With r2SCAN+rVV10, we obtain for zinc blende AlN doped with 50% Y on the cation sites (fully relaxed, single Al24Y24N48 SQS) a mean Bader net atomic charge on aluminum of 2.47 e, a mean Bader net atomic charge on yttrium of 1.94 e and a mean Bader net atomic charge on nitrogen of -2.20 e.
Calculations on zinc blende Al0.75Sc0.25N doped with 2.08% Lu on the cation sites (fully relaxed, single Al35Sc12LuN48 SQS) with r2SCAN+rVV10 yield a mean Bader net atomic charge on aluminum of 2.48 e, a mean Bader net atomic charge on scandium of 1.86 e, a mean Bader net atomic charge on lutetium of 1.88 e and a mean Bader net atomic charge on nitrogen of -2.32 e.
With r2SCAN+rVV10, we obtain for layered hexagonal Al0.67Sc0.33N (layers constrained to be planar) co-doped with 2.08% Mg on the cation sublattice and 2.08% O on the anion sublattice (fully relaxed, single Al31Sc16MgN47O SQS) a mean Bader net atomic charge on aluminum of 2.51 e, a mean Bader net atomic charge on scandium of 1.88 e, a mean Bader net atomic charge on magnesium of 1.71 e, a mean Bader net atomic charge on nitrogen of -2.30 e and a mean Bader net atomic charge on oxygen of -1.67 e.
With r2SCAN+rVV10, we obtain for beryllium-doped cubic rocksalt Al0.67Sc0.33N (18.8% of cation sites) with a compensating nitrogen deficiency of 6.25% of the N sites (fully relaxed, single Al23Sc16Be9N45 SQS) a mean Bader net atomic charge on aluminum of 2.52 e, a mean Bader net atomic charge on scandium of 1.88 e, a mean Bader net atomic charge on beryllium of 1.72 e and a mean Bader net atomic charge on nitrogen of -2.30 e.
Calculations on wurtzite AlN with Lu on 8.33% of the cation sites ((0001) film at 0% biaxial strain, one quasi-random Al44Lu4N48 cell) with r2SCAN+rVV10 yield a mean Bader net atomic charge on aluminum of 2.50 e, a mean Bader net atomic charge on lutetium of 1.93 e and a mean Bader net atomic charge on nitrogen of -2.45 e.
With r2SCAN+rVV10, we obtain for O-deficient, Al-doped monoclinic ZrO2 (P21/c), 6.25% of cation sites holding Al and 1.56% of O sites empty for charge neutrality (lattice-matched to the polar phase's (001) plane under -1% biaxial strain, own minimum-energy orientation, cation disorder from a single Zr30Al2O63 SQS) a mean Bader net atomic charge on aluminum of 2.59 e, a mean Bader net atomic charge on zirconium of 2.67 e and a mean Bader net atomic charge on oxygen of -1.36 e.
Calculations on wurtzite Al0.83Sc0.17N doped with 4.17% Y on the cation sites (fully relaxed, single Al38Sc8Y2N48 SQS) with r2SCAN+rVV10 yield a mean Bader net atomic charge on aluminum of 2.49 e, a mean Bader net atomic charge on yttrium of 1.96 e, a mean Bader net atomic charge on scandium of 1.88 e and a mean Bader net atomic charge on nitrogen of -2.37 e.
With r2SCAN+rVV10, we obtain for zinc blende Al0.83Sc0.17N with Y on 16.7% of the cation sites (stress-free, one quasi-random Al32Sc8Y8N48 cell) a mean Bader net atomic charge on aluminum of 2.48 e, a mean Bader net atomic charge on scandium of 1.85 e, a mean Bader net atomic charge on yttrium of 1.94 e and a mean Bader net atomic charge on nitrogen of -2.28 e.
With r2SCAN+rVV10, we obtain for wurtzite AlN doped with 16.7% Y on the cation sites ((0001) film, equibiaxial strain +2%, one SQS realization, cell contents Al40Y8N48) a mean Bader net atomic charge on aluminum of 2.49 e, a mean Bader net atomic charge on yttrium of 1.99 e and a mean Bader net atomic charge on nitrogen of -2.40 e.
With r2SCAN+rVV10, we obtain for wurtzite-structure AlN containing 4.17 at.% magnesium and 2.08 at.% tantalum relative to total cations (fully relaxed, single Al45Mg2TaN48 SQS) a mean Bader net atomic charge on aluminum of 2.50 e, a mean Bader net atomic charge on magnesium of 1.69 e, a mean Bader net atomic charge on tantalum of 2.53 e and a mean Bader net atomic charge on nitrogen of -2.47 e.
With r2SCAN+rVV10, we obtain for layered hexagonal (held flat) Al0.67Sc0.33N with Ga on 8.33% of the cation sites (clamped to the wurtzite phase's (0001) plane at -1% biaxial strain, one quasi-random Al28Sc16Ga4N48 cell) a mean Bader net atomic charge on aluminum of 2.52 e, a mean Bader net atomic charge on scandium of 1.85 e, a mean Bader net atomic charge on gallium of 1.68 e and a mean Bader net atomic charge on nitrogen of -2.22 e.
With r2SCAN+rVV10, we obtain for t-phase Hf0.5Zr0.5O2 (space group P42/nmc) with 6.25 cation% Al and 6.25 cation% Ta (fully relaxed, single Hf14Zr14Al2Ta2O64 SQS) (remark: the tetragonal cell is distorted, and is tetragonal only on average) a mean Bader net atomic charge on aluminum of 2.59 e, a mean Bader net atomic charge on hafnium of 2.74 e, a mean Bader net atomic charge on zirconium of 2.69 e, a mean Bader net atomic charge on tantalum of 3.03 e and a mean Bader net atomic charge on oxygen of -1.36 e.
Calculations on layered hexagonal (held flat) AlN with Zn on 16.7% of the cation sites and Si on 16.7% of the cation sites (stress-free, one quasi-random Al32Zn8Si8N48 cell) with r2SCAN+rVV10 yield a mean Bader net atomic charge on aluminum of 2.52 e, a mean Bader net atomic charge on zinc of 1.16 e, a mean Bader net atomic charge on silicon of 3.15 e and a mean Bader net atomic charge on nitrogen of -2.40 e.
Calculations on wurtzite-structure AlN containing 4.17 at.% strontium and 4.17 at.% tin relative to total cations (fully relaxed, single Al44Sr2Sn2N48 SQS) with r2SCAN+rVV10 yield a mean Bader net atomic charge on aluminum of 2.50 e, a mean Bader net atomic charge on strontium of 1.40 e, a mean Bader net atomic charge on tin of 2.05 e and a mean Bader net atomic charge on nitrogen of -2.43 e.
Calculations on wurtzite Al0.75Sc0.25N doped with 8.33% La on the cation sites ((0001) film, equibiaxial strain 0%, one SQS realization, cell contents Al32Sc12La4N48) with r2SCAN+rVV10 yield a mean Bader net atomic charge on aluminum of 2.49 e, a mean Bader net atomic charge on lanthanum of 1.79 e, a mean Bader net atomic charge on scandium of 1.88 e and a mean Bader net atomic charge on nitrogen of -2.28 e.
With r2SCAN+rVV10, we obtain for aluminum-doped Hf0.5Zr0.5O2, antipolar orthorhombic phase (Pbca), 6.25% of cation sites doped, 1.56% of oxygen sites vacant as compensation (lattice-matched to the polar phase's (001) plane under 0% biaxial strain, own minimum-energy orientation, cation disorder from a single Hf15Zr15Al2O63 SQS) a mean Bader net atomic charge on aluminum of 2.59 e, a mean Bader net atomic charge on hafnium of 2.73 e, a mean Bader net atomic charge on zirconium of 2.68 e and a mean Bader net atomic charge on oxygen of -1.37 e.
With r2SCAN+rVV10, we obtain for layered hexagonal (held flat) Al0.75Sc0.25N with Be on 18.8% of the cation sites and compensating vacancies on 6.25% of the N sites (stress-free, one quasi-random Al27Sc12Be9N45 cell) a mean Bader net atomic charge on aluminum of 2.50 e, a mean Bader net atomic charge on beryllium of 1.73 e, a mean Bader net atomic charge on scandium of 1.87 e and a mean Bader net atomic charge on nitrogen of -2.35 e.
With r2SCAN+rVV10, we obtain for boron-doped Al0.75Sc0.25N, hexagonal BN-like polymorph with planarity enforced, 8.33% cation-site doping (-2% biaxial strain relative to the wurtzite phase's (0001) plane, one Al32Sc12B4N48 SQS cell) a mean Bader net atomic charge on aluminum of 2.51 e, a mean Bader net atomic charge on boron of 2.28 e, a mean Bader net atomic charge on scandium of 1.86 e and a mean Bader net atomic charge on nitrogen of -2.33 e.
With r2SCAN+rVV10, we obtain for wurtzite Al0.67Sc0.33N doped with 4.17% La on the cation sites (fully relaxed, single Al30Sc16La2N48 SQS) a mean Bader net atomic charge on aluminum of 2.49 e, a mean Bader net atomic charge on scandium of 1.88 e, a mean Bader net atomic charge on lanthanum of 1.79 e and a mean Bader net atomic charge on nitrogen of -2.26 e.
Calculations on wurtzite AlN doped with 8.33% Cr on the cation sites (fully relaxed, single Al44Cr4N48 SQS) with r2SCAN+rVV10 yield a mean Bader net atomic charge on aluminum of 2.50 e, a mean Bader net atomic charge on chromium of 1.58 e and a mean Bader net atomic charge on nitrogen of -2.42 e.
Calculations on Mg,O-codoped wurtzite Al0.67Sc0.33N with 8.33% of the cation sites occupied by Mg and 8.33% of the anion sites by O (fully relaxed, single Al28Sc16Mg4N44O4 SQS) with r2SCAN+rVV10 yield a mean Bader net atomic charge on aluminum of 2.49 e, a mean Bader net atomic charge on scandium of 1.90 e, a mean Bader net atomic charge on magnesium of 1.71 e, a mean Bader net atomic charge on nitrogen of -2.29 e and a mean Bader net atomic charge on oxygen of -1.56 e.
With r2SCAN+rVV10, we obtain for w-AlN with Ca at 12.5% of the metal sites and charge-balancing vacancies at 4.17% of the N sites (fully relaxed, single Al42Ca6N46 SQS) a mean Bader net atomic charge on aluminum of 2.49 e, a mean Bader net atomic charge on calcium of 1.41 e and a mean Bader net atomic charge on nitrogen of -2.46 e.
Calculations on wurtzite AlN with Er on 8.33% of the cation sites (stress-free, one quasi-random Al44Er4N48 cell) with r2SCAN+rVV10 yield a mean Bader net atomic charge on aluminum of 2.50 e, a mean Bader net atomic charge on erbium of 1.90 e and a mean Bader net atomic charge on nitrogen of -2.45 e.
With r2SCAN+rVV10, we obtain for Al-Ta co-doped m-HfO2 (P21/c), 12.5 cat% Al and 12.5 cat% Ta (fully relaxed, single Hf24Al4Ta4O64 SQS) a mean Bader net atomic charge on aluminum of 2.60 e, a mean Bader net atomic charge on hafnium of 2.72 e, a mean Bader net atomic charge on tantalum of 3.03 e and a mean Bader net atomic charge on oxygen of -1.37 e.
Calculations on wurtzite AlN with Mg on 16.7% of the cation sites and Ti on 16.7% of the cation sites ((0001) film at -3% biaxial strain, one quasi-random Al32Mg8Ti8N48 cell) with r2SCAN+rVV10 yield a mean Bader net atomic charge on aluminum of 2.50 e, a mean Bader net atomic charge on magnesium of 1.69 e, a mean Bader net atomic charge on titanium of 2.02 e and a mean Bader net atomic charge on nitrogen of -2.29 e.
Calculations on wurtzite AlN with La on 8.33% of the cation sites ((0001) film at -2% biaxial strain, one quasi-random Al44La4N48 cell) with r2SCAN+rVV10 yield a mean Bader net atomic charge on aluminum of 2.50 e, a mean Bader net atomic charge on lanthanum of 1.79 e and a mean Bader net atomic charge on nitrogen of -2.44 e.
With r2SCAN+rVV10, we obtain for wurtzite Al0.67Sc0.33N doped with 8.33% Y on the cation sites ((0001) film, equibiaxial strain +2%, one SQS realization, cell contents Al28Sc16Y4N48) a mean Bader net atomic charge on aluminum of 2.49 e, a mean Bader net atomic charge on scandium of 1.88 e, a mean Bader net atomic charge on yttrium of 1.97 e and a mean Bader net atomic charge on nitrogen of -2.24 e.
Calculations on wurtzite AlN doped with 16.7% Cr on the cation sites (fully relaxed, single Al40Cr8N48 SQS) with r2SCAN+rVV10 yield a mean Bader net atomic charge on aluminum of 2.50 e, a mean Bader net atomic charge on chromium of 1.56 e and a mean Bader net atomic charge on nitrogen of -2.34 e.
Calculations on rock salt AlN with Zn on 12.5% of the cation sites and Ti on 12.5% of the cation sites (stress-free, one quasi-random Al36Zn6Ti6N48 cell) with r2SCAN+rVV10 yield a mean Bader net atomic charge on aluminum of 2.54 e, a mean Bader net atomic charge on titanium of 2.10 e, a mean Bader net atomic charge on zinc of 1.21 e and a mean Bader net atomic charge on nitrogen of -2.32 e.
With r2SCAN+rVV10, we obtain for zinc blende AlN with Mg on 12.5% of the cation sites and Si on 12.5% of the cation sites (stress-free, one quasi-random Al36Mg6Si6N48 cell) a mean Bader net atomic charge on aluminum of 2.49 e, a mean Bader net atomic charge on silicon of 3.14 e, a mean Bader net atomic charge on magnesium of 1.69 e and a mean Bader net atomic charge on nitrogen of -2.47 e.
Calculations on layered hexagonal AlN (layers constrained to be planar) co-doped with 4.17% Be on the cation sublattice and 4.17% O on the anion sublattice (fully relaxed, single Al46Be2N46O2 SQS) with r2SCAN+rVV10 yield a mean Bader net atomic charge on aluminum of 2.53 e, a mean Bader net atomic charge on beryllium of 1.75 e, a mean Bader net atomic charge on nitrogen of -2.53 e and a mean Bader net atomic charge on oxygen of -1.79 e.
With r2SCAN+rVV10, we obtain for rs-Al0.75Sc0.25N with 18.8% Si and 6.25% charge-compensating vacancies on the cation sites (fully relaxed, single Al24Sc12Si9N48 SQS) a mean Bader net atomic charge on aluminum of 2.52 e, a mean Bader net atomic charge on scandium of 1.90 e, a mean Bader net atomic charge on silicon of 3.10 e and a mean Bader net atomic charge on nitrogen of -2.32 e.